Simulation summary

2H-MoS2 (space group P6_3/mmc, #194), Mo-site vacancy paired with the H interstitial (V_Mo–H_i), 2H polytype, at the measured lattice, charge -3, atom: Mo with 6 S at 2.35 to 2.41 Å, 3.2 Å from the defect | r2SCAN ΔSCF (remark: such values missed their lab check, which had only other elements) | screening contribution to the Mo 3d binding-energy shift with respect to the pristine crystal -0.09 eV